nonpolar o-phase (Pbcn) Hf$_{0.5}$Zr$_{0.5}$O$_{2}$ (100) film with 6 layers of metal ions and vacuum on both sides, 4.9 × 5.7 × 5.2 Å cell setting, Hf/Zr ordered in alternate layers, substitutional NH on 1 O site(s) per 30 Å² of each surface
functional: one-shot HSE06 on r²SCAN+rVV10 orbitals and geometries
remark: not checked against measurements; the bare film is only metastable; it may have no barrier to the lower form; sensitive to the arrangement of H; only metastable
IE shift vs. bare film (from bulk E$_{v}$, avg. of both faces): -1.13 eV